Computed values

An O atom (bonded to 3 Ga at 1.86 to 1.96 Å) (the higher in coupling of 2 such) in glassy Ga₂O₃ (undefected host, quenched structure no. 3) was studied in HSE06 on r2SCAN geometries (remark: such values missed their lab check; a learned potential made the glass), where its C_Q(¹⁷O) equals 5.78 MHz. Within LAK on r2SCAN geometries, an O atom (bonded to 1 In, 2 Ga and 1 Zn; 3.54 Å from the defect) at an O vacancy (charge 0; the missing O was bonded to 2 In, 1 Ga and 1 Zn; nearest metals In at 1.8 Å, In at 1.9 Å, Ga at 2.2 Å, Zn at 2.5 Å and Ga at 3.6 Å) in amorphous InGaZnO_x (In/Ga/Zn molar ratio 1/3/2) (remark: such values missed their lab check; a learned potential made the glass) is found to have a C_Q(¹⁷O) of 2.10 MHz. Within r²SCAN, an O atom (bonded to 3 Ga; 3.93 Å from the defect) at interstitial H (charge -1; as a hydroxyl; nearest metals Zn at 2.5 Å, Ga at 2.5 Å, Ga at 2.6 Å, Ga at 2.8 Å and Ga at 3.2 Å) in amorphous In-Ga-Zn oxide (In:Ga:Zn = 2:3:1) (remark: such values missed their lab check; a learned potential made the glass; metals trap two of the electrons, and in HSE06 such forms are almost never as stable as charge +1) is found to have a C_Q(¹⁷O) of 6.22 MHz and an asymmetry parameter of the nuclear quadrupole interaction of 0.37. Within r²SCAN, an O atom (bonded to 4 In; 2.37 Å from the defect) at an O vacancy holding two H (charge +2; as one H on metal and a hydroxyl; the missing O was bonded to 2 In and 2 Ga; nearest metals Ga at 2.0 Å, In at 2.2 Å, Ga at 2.2 Å, In at 2.7 Å and Ga at 3.4 Å) in non-crystalline In-Ga oxide of metal composition In:Ga = 3:1 (remark: such values missed their lab check; a learned potential made the glass) is found to have a C_Q(¹⁷O) of 1.82 MHz and an asymmetry parameter of the nuclear quadrupole interaction of 0.76.